Calculated properties

Sc3Ir2Sn (space group P4/mmm), neutral Ir vacancy, 24-atom cell, from the pure elements / DFT (r2SCAN) / formation enthalpy: 2.66 eV
Cs₂Cu₂SSe (space group Amm2), neutral vacant S site (VS), 36-atom cell, from the pure elements / r²SCAN+rVV10 / formation enthalpy: 3.91 eV
BaCaZnTe3 (space group Cmcm), neutral Ba-on-Ca antisite, 36-atom cell, from the pure elements / DFT-LDA (remark: doubtful: it includes the strain energy of another functional's geometry) / formation enthalpy: -0.22 eV
BaAu₂O₂ (space group I4₁/amd), neutral interstitial O (Oᵢ), 30-atom cell, from the pure elements / DFT (PBEsol) / formation enthalpy: 0.04 eV